Simulation summary

Calculations on RaTiSi3O9 (P-6c2, #188) with r2SCAN yield a mean Bader charge (Ra) of 1.74 e, a mean Bader charge (Ti) of 2.46 e, a mean Bader charge (Si) of 3.33 e and a mean Bader charge (O) of -1.58 e. With r2SCAN, we obtain for Sc4NiC2Bi (P-6m2, #187) a mean Bader charge (Sc) of 1.64 e, a mean Bader charge (Ni) of -1.20 e, a mean Bader charge (C) of -2.23 e and a mean Bader charge (Bi) of -0.90 e. With r2SCAN, we obtain for TaNb6Mo3 (P21/m, #11) a mean Bader charge (Ta) of -0.10 e, a mean Bader charge (Nb) of 0.33 e and a mean Bader charge (Mo) of -0.62 e. With r2SCAN, we obtain for Cu5Ge (Cmmm) a mean Bader charge (Cu) of 0.01 e and a mean Bader charge (Ge) of -0.07 e. Calculations on Mn2Au (I4/mmm, #139) with r2SCAN yield a mean Bader charge (Mn) of 0.61 e and a mean Bader charge (Au) of -1.23 e. With r2SCAN, we obtain for HfPtAu (P4/mmm) a mean Bader charge (Hf) of 1.94 e, a mean Bader charge (Pt) of -1.05 e and a mean Bader charge (Au) of -0.89 e. Calculations on MgRhIn3 (Cmcm) with r2SCAN yield a mean Bader charge (Mg) of 1.50 e, a mean Bader charge (Rh) of -1.35 e and a mean Bader charge (In) of -0.05 e. Calculations on K2TlGa3I6 (C2/m, #12) with r2SCAN+rVV10 yield a mean Bader charge (K) of 0.82 e, a mean Bader charge (Tl) of 0.57 e, a mean Bader charge (Ga) of 0.57 e and a mean Bader charge (I) of -0.65 e. Calculations on LaCe2Pd4Si4 (Immm, #71) with r2SCAN yield a mean Bader charge (La) of 1.57 e, a mean Bader charge (Ce) of 1.60 e, a mean Bader charge (Pd) of -0.98 e and a mean Bader charge (Si) of -0.21 e. Calculations on C14H28N4O18S2V2 (P-1, #2) with r2SCAN+rVV10 yield a mean Bader charge (N) of -1.13 e, a mean Bader charge (H) of 0.21 e, a mean Bader charge (V) of 2.11 e, a mean Bader charge (C) of 0.65 e, a mean Bader charge (O) of -1.26 e and a mean Bader charge (S) of 4.06 e. With r2SCAN, we obtain for LaY3Ru (P-1, #2) a mean Bader charge (La) of 0.45 e, a mean Bader charge (Y) of 0.73 e and a mean Bader charge (Ru) of -2.56 e. Calculations on FeIr2Pt (I-4m2) with r2SCAN yield a mean Bader charge (Fe) of 0.91 e, a mean Bader charge (Ir) of -0.24 e and a mean Bader charge (Pt) of -0.44 e.